Simulation summary

compound, case, functional, remark, energy relative to the polar Pca21 film [meV per formula unit]
polar orthorhombic (Pca21) ZrO2 with uncompensated vacancies on 1.56% of the O sites, "clamped to the polar phase's (001) plane at -2% biaxial strain, in its own lowest orientation, Zr32O63 cell", DFT (PBEsol), not checked against measurements, -21.1